First-principles data

1. KI [Immm], under -2.25% of biaxial strain in the (110) plane: r2SCAN0 calculated widest band gap in the vicinity of the Fermi level 6.144 eV, calculated electronic gap between occupied and empty levels 6.144 eV [experimental value: unstrained KI (Fm-3m): band gap = 6.3 eV]
2. 1T-SnSSe, 2D slab, 2 layers: PBE+D3(BJ) cleaving energy 0.36 J m-2
3. tetragonal Co2 Ni1 S4 [#141], neutral S antisite on the Ni site, 28-atom cell, from the pure elements: revTPSS (remark: doubtful: it includes the strain energy of another functional's geometry) E_f 3.33 eV
4. (100) tetragonal Ga2 Na1 Zn2 surface [#139], 7.9 Å film: LDA average nearest-neighbor distance 2.584 Å, vertical distance between the film's topmost and bottommost nuclei 6.183 Å, closest atom–atom distance 2.422 Å